DFT results

When B32 LiGa is calculated with DFT-LDA, the density of states within about 0.4 eV of the Fermi energy is 0.205 states/eV per atom.
We ran r2SCAN meta-GGA on AlB2-type HfB2 (P6/mmm) and found that its density of states within about 0.4 eV of the Fermi energy is 0.090 states/eV per atom.
When tetragonal HfZr3CN3 (I4mm) is calculated with r2SCAN meta-GGA, the density of states within about 0.4 eV of the Fermi energy is 0.260 states/eV per atom.
When rock-salt YAs (Fm-3m) is calculated with WC, the density of states within about 0.4 eV of the Fermi energy is 0.116 states/eV per atom.